Computed values

r²SCAN+rVV10 run on bare TiN(100), surface Ti atom (bonded to 5 N, and to S of the adsorbate; level with the adsorbate-free surface's top heavy atom; one of 2 alike) beside the adsorbed product of the step H2S → SH* + H* (H2S dissociates at a bond to H), coverage 0.86 per nm² (remark: the product may have lower forms) finished: shortest Ti–N bond = 2.11 Å, length of the longest titanium–nitrogen bond = 2.14 Å, substrate–adsorbate bond distance d(Ti–S) = 2.64 Å
PBE0-D3(BJ)//ωB97X-D3(BJ) run on gas-phase dissociative ionization e⁻ + PMe2(NiPr2) → PMe(NiPr2) + CH3⁺ + 2 e⁻ (remark: not checked against measurements) finished: 0 K thermochemical threshold energy = 12.91 eV
LDA + Kubo-Greenwood on PBEsol geometries run on cubic copper (space group Fm-3m), random substitution of copper by zinc, c = 5.8/100 per lattice site, no phonons, direction-averaged finished: ρ_res = 1.2 μΩ cm, ratio of residual resistivity ρ_0 to defect content = 0.21 μΩ cm per % of sites
r²SCAN+rVV10//rev-vdW-DF2 run on reaction Ni(CH2CHCH2)(Cp)* → Ni(Cp)* + CH2CHCH2* on Al-terminated NiAl(100) (remark: this method puts whole depositions too far uphill) finished: ΔE_r (each adsorbed species calculated separately) = -1.33 eV
rev-vdW-DF2 run on β-Si3N4(0001) (NH2: 6.0 nm⁻², NH: 6.0 nm⁻²), band of the antisymmetric Si-Cl stretch of Cl bonded to Si (one mode per cell) at the reacting site after the step N-H* + SiHCl3 → N-SiHCl2* + HCl, slab model with a cell area of 1.5 nm² (remark: the product may have lower forms) finished: average bond length for the stretching mode = 2.075 Å
PBEsol run on interstitial O at the Σ5 (310)[001] symmetric tilt grain boundary in θ-CuAl2, solute coverage of 1.1 nm⁻² (remark: not checked against measurements; may include another fault beside the boundary) finished: E_seg at the most stable site vs. the same site type in bulk CuAl2 (negative if bound) = -0.17 eV
HSE06 run on cubic boron monoarsenide, H interstitial defect (H_i), net magnetization 0 μB (q = +1), 1 μB (q = 0) finished: offset ΔQ of the potential energy curve minima for charge states +1 and 0 = 1.71 amu^½ Å, largest atomic displacement between the +1 and 0 charge states = 0.41 Å
r²SCAN run on cubic elemental silicon (space group Fd-3m), Ca_i at the core of the undissociated screw dislocation, Burgers vector 1/2⟨110⟩, line along ⟨110⟩, core structure: glide set, reconstructed with a double period, one defect per 15.4 Å of line (remark: not checked against measurements) finished: Fermi level above the bulk VBM at which the defect at the core changes between charge states +1 and 0 = 0.43 eV, charge transition level ε(+2/+1) in the bulk, relative to the VBM = 0.57 eV
r²SCAN+rVV10 on r²SCAN geometries run on an extra Ge atom in amorphous sp²-bonded BN, charge 0, mean over cells' lowest sites (remark: not checked against measurements; the glass is a bond-switching model; the guest binds to a flaw of the glass in some cells; the glass settled further in some cells) finished: E_sol (ref. bulk Ge) = -0.34 eV, insertion energy relative to an isolated Ge atom = -4.40 eV
RPBE on rescaled r²SCAN geometries run on cubic molybdenum (space group Im-3m), pair of nitrogen interstitials, 108-site cell, d(N–N) = 3.68 Å, 1 host neighbor in common, CN(N–Mo) = 6 for each (remark: not checked against measurements; the interaction reaches far, so further shells and periodic images may matter) finished: pair binding energy (positive when binding is favorable) = 0.294 eV
DD-PBE0 on HSE06 geometries run on α-quartz silicon dioxide, Ga on the Si site adjacent to S on the O site (Ga_Si–S_O), charge +2, spin 1/2, about C1 symmetry, nucleus: O with 2 Si at 1.59 to 1.63 Å, 3.85 Å from the atom with the most spin finished: a_iso(¹⁷O) = -2.60 MHz, ¹⁷O dipolar hyperfine coupling T (A∥ = a_iso + 2T) = -0.57 MHz, ¹⁷O C_Q = -5.79 MHz, integrated spin magnetization in the atom's Voronoi volume = 0.002 electrons
LDA run on LaLuO3 with the perovskite structure, single-domain (110) film, -2% biaxial epitaxial strain, Pnma, a_pc ≤ b_pc, at 0 K and constant strain (remark: not checked against measurements) finished: smallest eigenvalue of the static dielectric tensor = 24.7, intermediate principal static dielectric constant = 27.6, largest principal zero-frequency dielectric constant = 30.0
RPBE on r²SCAN geometries run on NbN (space group P-6m2), Mn migration by the vacancy mechanism, on N's site, paired with a vacancy of N (remark: not checked against measurements) finished: binding energy of the solute–vacancy pair (positive values mean binding) = 0.58 eV
r²SCAN-D4//ωB97X-D3(BJ) run on the product complex of the gas-phase ligand exchange Mo(CH2CHCH2)Cp(CO)2 + SiCl4 → MoCpCl(CO)2 + SiCl3CH2CHCH2, singlet (remark: not checked against measurements) finished: enthalpy at 298 K with respect to the infinitely separated reactants = 4.5 kJ mol⁻¹
binary-encounter-Bethe (BEB) theory on G0W0 levels//ωB97X-D3(BJ) run on gaseous MoOCl4, name: tetrachlorooxomolybdenum (remark: not checked against measurements) finished: rate coefficient for ionization by electron impact (Maxwell–Boltzmann distribution, k_BT_e = 2 eV) = 3.1e-16 m³/s, rate coefficient for ionization by electron impact (Maxwell–Boltzmann distribution, k_BT_e = 3 eV) = 3.2e-15 m³/s, rate coefficient for ionization by electron impact (Maxwell–Boltzmann distribution, k_BT_e = 5 eV) = 2.4e-14 m³/s, rate coefficient for ionization by electron impact (Maxwell–Boltzmann distribution, k_BT_e = 10 eV) = 1.3e-13 m³/s
r²SCAN run on germanium, substitutional Bi dopant adjacent to a substitutional S dopant (Bi_Ge–S_Ge), ground-state configuration in each charge state (remark: one charge would lose its carrier to a band) finished: E(+1/−1) - E_VBM = 0.46 eV, pressure coefficient of ε(+1/-1) − E_V = 3 meV/GPa, pressure coefficient of the (+1/-1) transition level relative to the conduction band, as depth below the CBM = 44 meV/GPa
HSE06 run on hexagonal lanthanum(III) oxide, Co on the La site (Co_La), charge +3, spin 5/2, about Cs symmetry, nucleus: La with 7 O at 2.34 to 2.72 Å, 3.99 Å from the atom with the most spin, mean of 2 alike (remark: hardly checked against measurements for such a metal; a lower, rearranged state exists; the isotropic part lacks core polarization) finished: lanthanum-139 principal hyperfine constant closest to zero = 2.33 MHz, principal ¹³⁹La hyperfine coupling of second-largest magnitude = 2.57 MHz, eigenvalue of the ¹³⁹La hyperfine interaction tensor with the largest absolute value = 5.53 MHz
ωB97X-D3(BJ) run on vapor-phase conversion of CoCl2 into Co(SiH3)2Cl2 via Si2H6 oxidative addition (remark: a species has a lower, rearranged form; the bond is only partly broken in the product; a species is a high-lying doublet, not what would really form) finished: entropy of reaction at 298 K and 1 bar = -154.0 J/(mol K), zero-point energy correction to the reaction enthalpy = 8.0 kJ mol⁻¹
r²SCAN run on monoclinic HfO2 (space group P21/c), C on O's site next to S on O's site, charge +2, on the O site with 3 Hf at 2.04 to 2.14 Å, atom: S with 1 C at 1.84 Å and 6 Hf at 2.41 to 3.35 Å, part of the defect finished: S Bader charge q (ground state) = -0.77 e
PBEsol on r²SCAN geometries run on Ta2N (space group P-31m), Sb migration by the vacancy mechanism, on Ta's site, paired with a vacancy of Ta (remark: not checked against measurements; the host rearranges differently round the pair and the lone vacancy) finished: binding energy of the solute–vacancy pair (positive values mean binding) = 1.31 eV
r²SCAN+rVV10 run on GaAs (110) surface, bare before adsorption, with 3.0 × 10¹⁴ Br atoms/cm² adsorbed, removal of one surface atom as GaBr3(g), in-plane supercell area: 1.35 nm2 (remark: not checked against measurements; a rebuilt layer, which a real surface needn't reach; an upper bound) finished: E_removal (easiest site found, any ligands from the surface) = 4.50 eV
HSE06 (relaxed in HSE06) run on an O vacancy holding one H in amorphous In-Si-Zn oxide (In:Si:Zn = 3:1:2) (remark: a learned potential made the glass; not checked against measurements; leaves out levels buried in the valence band; some of its traps are shallow in r2SCAN, and may ionise in a larger cell) finished: scatter (standard deviation) over sites of the occupied Kohn-Sham defect level, q = -1 = 0.29 eV
r²SCAN run on amorphous ternary oxide containing indium and zinc in a mole ratio of 1 to 3, In atom (bonded to 6 O; 3.16 Å from the defect) at interstitial H (charge -1; as H on metal; nearest metals Zn at 1.6 Å, In at 1.9 Å, Zn at 2.7 Å, Zn at 3.0 Å and Zn at 3.1 Å) (remark: such values missed their lab check, which had only other elements; a learned potential made the glass; usually not the lowest form at this charge; the sign means little, as η is near 1) finished: ¹¹⁵In quadrupolar coupling constant C_Q = -200 MHz, asymmetry η_Q of the quadrupole coupling tensor = 0.95
RPBE on rescaled r²SCAN geometries run on Ru (space group P63/mmc), Si-O pair (Si on Ru's site and interstitial O), 96-site supercell (remark: not checked against measurements) finished: binding energy of the lowest-energy configuration found (positive = attractive) = 1.253 eV